When a two-dimensional structure of ordered PtS0.5Se1.5 is calculated with DFT (PBEsol) (remark: doubtful), the EA is 4.56 eV.
We ran r2SCAN meta-GGA on a two-dimensional structure of HfSnSSe3 and found that its EA is 5.47 eV.